DFT results

interstitial hydrogen in low-density amorphous InGaZnO4 (5.24 g/cm³), 168-atom sample no. 5
functional: r²SCAN + transition-state theory
remark: a learned potential made the glass; the activation energy is too high, to judge by measurements
log10 of the diffusion pre-exponential factor D0 in cm²/s, charge state +1, 100 to 400 °C: -1.8